DFT results

Q: What does RPBE ΔSCF on r2SCAN+rVV10 geometries give for a C atom (bonded to O and 2 C, and to Ti of the surface) of intact adsorbed hexafluoroacetylacetone (enol) on TiN(111) with NH adsorbed at 100% of the lattice positions that the next N atoms would occupy (at a coverage of 1.08/nm²) (remark: its lab check passed, but had no case like this; an idealized termination; a bond of the surface opens)?
A: The core-level C 1s binding energy (from the Fermi level, calibrated to one measured line) is 285.54 eV.

Task: estimate the HSE06-D3(BJ)//r2SCAN+rVV10 result for the reaction Hf(NMe2)* + 3 F* → Hf vacancy + HfF3(NMe2)(g) at a top Hf atom (originally bonded to 6 F) on HfF4(-111) (1.78 nm² cell) (remark: not checked against measurements).
Answer: desorption energy of the etch product 3.16 eV